Simulation summary

Crystal & Symmetry & Case & Functional & Remark & Formation energy relative to that of V's most stable site (extreme Cu-rich limit, where a native defect costs no energy) [eV] & Formation energy relative to that of V's most stable site (extreme Al-rich limit, where a native defect costs no energy) [eV] & Formation energy relative to that of V's most stable site (chemical potentials midway between their two extremes) [eV] \\
\hline
tetragonal copper dialuminide & I4/mcm & vanadium on the Al site & PBEsol & not checked against measurements; it's magnetic in only some functionals & 0.00 & 0.42 & 0.00 \\